First-principles data

- Tl₄Br₃Cl in Pm3̄m: MACE-MPA-0 (machine-learned potential) volume 37.9 Å³/atom
- BiAgPCl, S incorporated on the P sublattice in a sheet, under +1% of biaxial strain in its plane, 25% S: WC (remark: doubtful) work function 3.95 eV
- LiSbO₂ in P4mm: HSE06@PBE computed smallest direct gap 2.132 eV
- rock-salt TiN in Fm-3m, (110) surface, 7.5 Å film: PET-OMat-S (machine-learned potential) surface energy 2.67 J/m2
- HfTi4N5 in C2/m, neutral N vacancy (next to 6 Ti), 30-atom cell, from the pure elements: DFT (PBE) formation energy 2.70 eV
- Ag₄Li₄S₃O in Imm2: revPBE+D3(BJ) electron effective mass 0.40 m_e
- InScO₃ in R3̄: revTPSS computed widest gap near the Fermi level 3.280 eV, computed gap between filled and empty levels 3.280 eV
- InSr₂SbN₄ (100) in C2/m, 5.8 Å film: DFT (PBE) (remark: doubtful) work function 2.07 eV